MgHgS2 (space group R3m), at 4 GPa / r2SCAN / softest optical mode frequency at q = 0 (negative if unstable) 36.61 1/cm / lattice thermal conductivity at 300 K, averaged over x, y and z 1.803 W/mK / lattice contribution to the thermal conductivity normal to the c axis at 300 K 2.471 W/mK / κ_ph ∥ c at 300 K 0.466 W/mK / Tr(κ_L)/3 at 300 K with zero isotopic mass variance 1.818 W/mK
Zn₂CuCa (space group R3m) / WC / ΔE_f -0.20 eV atom⁻¹
ZrNiCuAl (space group F-43m), +1.5% biaxial strain in the (001) plane, other dimensions held / rev-vdW-DF2 / density of states within about 0.2 eV of the Fermi energy 0.467 states/eV per atom / Fermi-surface average of v_F 3.700 10⁵ m/s / total energy per atom referenced to zero strain 5.984 meV per atom / mean biaxial stress (tension positive) 4.365 GPa
Ba2SrNa (space group P4mm) / PET-MAD-S 1.6 (machine-learned potential) / atomic volume 56.1 Å³ per atom
CaRuZn2 (space group P4/mmm) / HSE12+SOC (remark: without LO-TO splitting) / highest phonon wavenumber at q = 0 (without LO–TO splitting) 245 1/cm
Ga₄InN₂As₃ (space group R3m), at a pressure of 1.5 GPa / PBEsol / atomic volume 18.5 Å³ per atom
Sn₂CSi (space group R3m) / PBEsol / atomic volume 19.0 Å³ per atom
Sn₂Pb₃S₅ (space group R3̄m) / HISS / atomic volume 25.6 Å³ per atom
ScAgSSe (space group R-3m) / HSE06 / calculated electronic band gap 2.31 eV
Si₂CGe (space group Fmm2) / PBEsol / atomic volume 16.3 Å³ per atom
ordered Ga₀.₅In₀.₅S (space group R3m) / SCAN / directionally averaged hole effective mass (harmonic mean) 0.438 m_0
AlSiTe₃ (space group P3̄1m), in the InSiTe₃ lattice / HSE06 / calculated E_g^dir 1.873 eV
Ag2PdF3Br (space group Amm2) / HSE06 (remark: doubtful) / directionally averaged hole effective mass (harmonic mean) 1.281 m_0
In₂MnS₂Se₂ (space group P1) / vdW-DF-cx+U / net magnetic moment μ 0.71 Bohr magnetons per atom
Ir₂Ru₄WTa (space group C2/m) / r2SCAN / unit-cell parameter a 9.463 angstrom / lattice constant b 5.452 angstrom / lattice constant c 5.461 angstrom / density 16.64 g/cc / ⟨d_NN⟩ 2.726 angstrom / interaxial angle β in the conventional cell 125.2 degrees
AlAu₂Sr (space group R3̄m) / HSE12s / calculated electronic band gap 0.00 eV
InPt₂Sc (space group P4/mmm) / PBEsol / bulk elastic modulus 160 GPa
Ga₃IrY₂ (space group Cm) / PBEsol / density of states within about 0.2 eV of the Fermi energy 0.561 states/eV per atom / arithmetic mean of the Voigt and Reuss shear moduli 46.74 GPa / modulus of elasticity (Hill average) 121.3 GPa / isotropically averaged Drude plasma energy 3.870 eV / direction-averaged ρλ 15.52 10⁻¹⁶ Ω m² / Poisson's ratio ν_H in the Hill approximation 0.298
Al₂GaScN₄ (space group Cmmm), (100) plane strained biaxially by +2% / B3PW91 / calculated E_g^dir 3.900 eV
Ag2Te2Se (space group C2/m), +3.6% shear strain between [100] and [010] / HISS / softest optical mode frequency at q = 0 (negative if unstable) 38.13 1/cm
Cr3Si-type RhNb₃ / AM05 / density of states within about 0.2 eV of the Fermi energy 0.768 states/eV per atom
BiBaO₃ (space group P1̄) / LDA (remark: doubtful: it includes the strain energy of another functional's geometry) / ΔE_f -2.20 eV atom⁻¹
half-Heusler RhTiSb (space group F4̄3m) / PET-OMat-S (machine-learned potential) / atomic volume 19.4 Å³ per atom
SiO₂ (space group P6₃22), +2.4% [0001] uniaxial strain / HSE06 / unit-cell parameter a 5.032 angstrom / lattice constant c 8.760 angstrom / density 2.078 g/cc / ⟨d_NN⟩ 1.613 angstrom / minimum distance from O to its nearest neighbors 1.612 angstrom / longest O bond length in the first coordination shell 1.619 angstrom [experiment: unstrained SiO2 (phase not stated): density = 2.65 g/cm³ (crystalline); unstrained SiO2 (β-tridymite (intermediate), P6322): a = 5.01 Å]